Calculated properties

We ran GGA-PBEsol on RuCoPd2Si8 (P4mm) (biaxially strained by -1.5% in the (001) plane) and found that its lattice constant a is 3.789 Å, its unit cell dimension c is 12.14 Å, its D_calc is 5.694 g/cm³, its mean NN distance is 2.385 Å, its shortest bond length from Si to its first coordination sphere is 2.275 Å and its maximum first-shell bond length around silicon is 3.026 Å.